First-principles data

We ran BEEF-vdW on rev-vdW-DF2 geometries on an ordered monolayer of the phosphonic acid C6H7O3P (R-PO(OH)2 → RPO3* + H2, R = phenyl) on bare NiAl(110) (3.46 molecules per nm², 2 per cell) (remark: not checked against measurements; the molecules pull a cation off the surface, and may etch it) and found that its reaction energy per molecule (from the uncoated surface and the gas, negative if favourable) is -2.71 eV.

When an ordered monolayer of the thiol C11H24OS (R-SH → RS* + H*, R = 11-hydroxyundecyl, H* on a surface anion) on unpassivated (110) face of rutile-structured SnO2 (Γ = 2.33 molecules nm⁻², 1/cell) is calculated with r²SCAN+rVV10 on rev-vdW-DF2 geometries (remark: not checked against measurements; sensitive to the slab's thickness), the reaction energy per molecule (from the uncoated surface and the gas, negative if favourable) is -3.12 eV.